Simulation summary

formula & space group & case & method & remark & result \\
\hline
a layer of atomic F on the Al/Ru-terminated RuAl(110) surface & - & 10.5 F atoms/nm² & BEEF-vdW on rescaled rev-vdW-DF2 geometries & the same calculation in rev-vdW-DF2 missed its lab check on pure metals; metastable, as a structure with a displaced host atom lies over 1 eV lower & mean adsorption energy per F atom (F taken from gaseous HF minus ½ H2, negative if exothermic) -0.87 eV \\
Ru occupying Al sites at the coincidence-lattice interface of Al$_{3}$Sc(111) against N-terminated TaN(0001) (WC structure) & - & one solute per 0.87 nm² of interface, lattice-matched at 1:4 surface cells with a 0° twist, mismatch strain of -1.6% and -1.6% taken up by TaN & r²SCAN & not checked against measurements; an idealized interface, with no sites tried inside the TaN & segregation energy from a substitutional site in bulk Al3Sc (negative if bound) (most stable site) -0.22 eV \\
vanadium nitride (VN) & P$\bar{6}$m2, no. 187 & zinc substitutional on vanadium (Zn$_{\mathrm{V}}$), element-rich limits at μ$_{i}$ = μ$_{i}$(pure element) or where a vacancy formation energy reaches zero, other compounds neglected & PBEsol on r2SCAN geometries & not checked against measurements; a structure wasn't relaxed in its final electronic state & solution energy (V-rich, Zn from bulk Zn) 4.86 eV; solution energy (N-rich, Zn from bulk Zn) 2.10 eV \\
Mo-site-doped 2H-MoSe$_{2}$ (P63/mmc) with an atomic ratio Fe/(Mo + Fe) of 4.17% (6.7×10²⁰ cm⁻³) & - & no SOC, bulk layered, periodic neutral dopants at the undoped r2SCAN+rVV10 lattice constants, mm2 site & r2SCAN on r2SCAN+rVV10 geometries & not checked against measurements; another form is close in energy, and other methods may prefer it & calculated mean energy of the lowest majority-spin impurity band in the gap (above the valence band edge) 0.10 eV; calculated bottom of the lowest majority-spin impurity band in the gap (above the valence band edge) 0.08 eV; calculated top of the lowest majority-spin impurity band in the gap (above the valence band edge) 0.13 eV; filling of the lowest majority-spin impurity band in the gap 100 %; share on Fe of the lowest majority-spin impurity band in the gap 10 %; share on Fe's neighbors of the lowest majority-spin impurity band in the gap 12 % \\
clean palladium (111) surface & - & reaction H2 → H* + H* (dissociative adsorption), surface cell area 1.05 nm² & r2SCAN+rVV10 & r2SCAN+rVV10's magnetism here may be an artefact & H-H distance at the transition state (a bond that the reaction breaks) 0.96 Å; lower bound on the transition state's imaginary frequency 191 cm-1 \\
3C-SiC & F-43m & Na on C's site, charge +2, 1 unpaired electron, Na relaxed off the site, no free-carrier scattering & r2SCAN + T-matrix and Boltzmann transport & this method missed its lab check on dopants that give free carriers; the defect's scattering is probably a little low; leaves out scattering by the defect's spin or reorientation; rough, as an atom is too loosely held to be harmonic & lattice thermal conductivity at 300 K (1e17 defects/cm³) 502 W/(m K); lattice thermal conductivity at 300 K (1e18 defects/cm³) 478 W/(m K); lattice thermal conductivity at 300 K (1e19 defects/cm³) 358 W/(m K); lattice thermal conductivity at 300 K (1e20 defects/cm³) 158 W/(m K) \\
reaction HF* → F* + H* on Ru/Si-terminated CsCl-type RuSi(110) precovered with 10.3 F per nm² & - & 0.97 nm² surface supercell & RPBE//rev-vdW-DF2 & the layer has a lower arrangement that the search missed; the barrier may be too high, as the path starts above the reactants' lowest state; the surface itself rearranges; counts from the reactant's rearranged layer; the top may be too high, as its layer is in a higher form than the reactant's; the search may have missed a lower arrangement of the layer; may include a further rebuilding of the surface; the layer is metastable; a lower path, on which other bonds change too, may exist & energy of the transition state relative to the gas-phase reactant 1.80 eV \\
CHCHCHCHCH adsorbed on the Rh (100) facet & - & - & optB88-vdW//rev-vdW-DF2 & the same calculation in rev-vdW-DF2 missed its lab check & formation energy (against CH4(g) and H2(g)) 3.84 eV \\
pristine Mo(110) slab & - & gain peak (mostly the umbrella of CH3 bonded to C) in the infrared difference spectrum (after less before, reacting groups only, field normal to the surface, 20 cm-1 line width) of the step AlMe2(OiPr) → AlMe(OiPr)* + Me*, 1.1 nm² supercell & r2SCAN+rVV10 & such values missed their lab check in r2SCAN+rVV10; the product may have lower forms & harmonic wavenumber 1393 cm-1 \\
germanium (Ge) & - & carbon-nitrogen pair (CGe–NGe), most stable geometry for each charge state & HSE06 & - & relaxation volume (charge -2, Fermi level at the valence band top) -13.0 Å³; relaxation volume (charge -2, Fermi level at the conduction band bottom) -29.4 Å³; slope of the formation energy with tensile biaxial strain in the (001) plane (charge -2, Fermi level at the valence band top, minimum over orientations) 4 meV/%; slope of the formation energy with tensile biaxial strain in the (001) plane (charge -2, Fermi level at the valence band top, maximum over orientations) 190 meV/%; slope of the formation energy with tensile strain under uniaxial stress along [110] (charge -2, Fermi level at the valence band top, minimum over orientations) -43 meV/%; slope of the formation energy with tensile strain under uniaxial stress along [110] (charge -2, Fermi level at the valence band top, maximum over orientations) 173 meV/% \\
monoclinic ZrO2 & P21/c & Ru on Zr's site, charge -3, spin 1/2, about C1 symmetry, nucleus: O with 1 Ru at 2.06 Å and 3 Zr at 2.10 to 2.22 Å, 2.06 Å from the atom with the most spin & HSE06 & this charge is never the stable one & net p spin on the atom (in its PAW sphere) 0.022 electrons \\
a-InGaZnO (In:Ga:Zn = 3:1:1) & - & O atom (bonded to 1 In, 1 Ga and 2 Zn at 1.85 to 2.24 Å), pristine structure from quench run 5 & HSE06 on r2SCAN geometries & such values missed their lab check; a learned potential made the glass & quadrupole coupling C_Q of ¹⁷O -2.66 MHz \\
a-InGaZnO (In:Ga:Zn = 1:1:4) & - & O atom (bonded to 4 Zn; 3.41 Å from the defect) at an O vacancy (charge 0; the missing O was bonded to 1 In and 2 Zn; nearest metals Zn at 1.6 Å, Zn at 1.7 Å, In at 1.8 Å, Zn at 2.8 Å and In at 3.0 Å) & r²SCAN & not checked against measurements; a learned potential made the glass; with the core hole its sign may differ & initial-state O 1s binding-energy shift (relative to its element's mean in the defect-free film) -0.53 eV; initial-state O 1s binding-energy shift (relative to the same atom without the defect) -0.17 eV \\
gaseous RuH(hfac)(CO)2⁻ & - & doublet, anion of: dicarbonyl(hexafluoroacetylacetonato)hydridoruthenium & ωB97X-D3(BJ) & - & Hirshfeld spin population on the hexafluoroacetylacetonato ligand 0.98; Hirshfeld spin population on each carbonyl ligand 0.00 \\
non-crystalline SiO$_{2}$ with free OH at an areal density of 1.4 nm⁻² & - & etch step (*O)3Si(OH) + H2O(g) + H2O(g) → (*O)2Si(OH)2 + *OH + H2O(g) (H2O breaking the Si-O back bond, with a second H2O as the proton's relay), at the Si atom initially coordinated to four O atoms at 1.62, 1.63, 1.65 and 1.66 Å, breaking the 1.66 Å bond, 1.45 nm² supercell & transition-state theory on HSE06-D3(BJ)//r2SCAN+rVV10 & r2SCAN+rVV10 missed its lab check on barriers; one patch of a glass that a learned potential made; one site of one small amorphous model; the barrier may be largely the molecule's release from another site; the surface is metastable, as it has a lower form & log10 of the rate constant of crossing the barrier in s⁻¹ (from the adsorbed state, 25 °C) 4.7; log10 of the rate constant of crossing the barrier in s⁻¹ (from the adsorbed state, 250 °C) 7.8; log10 of the rate constant of crossing the barrier in s⁻¹ (from the adsorbed state, 600 °C) 9.4 \\
interstitial F near the interface of amorphous Al2O3 on amorphous InGaZnO4 & - & 0.2 Å into the amorphous Al2O3 from interface 1, bonded to 2 Al at charge +1, bonded to 3 Al at charge -1 & TASK & one site in one model; one charge is only metastable; the glass itself may hold the carrier; includes a wider rearrangement of the stack; the same calculation in HSE06 missed its lab check & transition level above valence band of amorphous InGaZnO4 (0/-1) -0.14 eV \\